## Sr3Ge2As4 [P21/c], P substituting for As (site 2 of 4), 1 in 16
DFT-PBEsol results
unit cell dimension a: 7.586 Å
unit-cell edge length b: 18.41 Å
unit-cell parameter c: 7.430 Å
⟨d_NN⟩ at the dopant site: 2.327 Å
relative change in volume per atom: -0.491 %

## Ca4PSbO [I4mm], (100) surface, 9.1 Å film
HSE06@PBE results
calculated band gap: 0.71 eV

## Cs2CoNiCl6 [P-3m1]
MACE-MPA-0 (machine-learned potential) results
formation energy: -1.31 eV per atom

## hexagonal lithium antimonide [P6_3/mmc]
HSE06@PBE results
calculated largest gap near E_F: 0.931 eV
calculated ε(lowest unoccupied) − ε(highest occupied): 0.931 eV
measured: band gap 1.0 eV (α, Na3As type, thermal gap, approximate)

## CoCuSi4 [R-3m]
DFT-PBE results
electronic density of states near the Fermi level (within about 0.4 eV): 0.295 states/eV per atom

## ZrSnS2Se2 [Pm], neutral S vacancy (next to 1 Sn and 2 Zr), 24-atom cell, from the pure elements
PET-OMat-S (machine-learned potential) results
remark: doubtful: it includes the strain energy of another functional's geometry
E_f: 1.52 eV

## B4P3N [P-43m]
DFT-PBEsol results
atomic volume: 10.0 Å3/atom

## magnesium telluride(10-10) [P6_422], 14.2 Å film
MS2 results
conduction band minimum below the vacuum level: 3.93 eV

## gallium phosphide(110), 3.8 Å film
HSE06@PBE results
conduction band minimum below the vacuum level: 3.47 eV
measured: electron affinity 3.45 eV (single crystal, (110) face, cleaved surface, approximate preliminary value, photoemission)

## HfSnS4 [I-4], substitutional Ga impurity at the Sn site, 1 in 5
DFT-PBE results
unit cell dimension a: 5.984 Å
unit-cell parameter c: 10.31 Å
relative change in volume per atom: -2.126 %

## TaMoSe4 [Cm], sheet, 1 layer
PBE+D3(BJ) results
formation energy: -0.62 eV per atom

## hcp lanthanum(0001) [P6_3/mmc], 15.2 Å film
PBE+D3(BJ) results
remark: doubtful: it includes the strain energy of another functional's geometry
E_surf: 0.97 J/m^2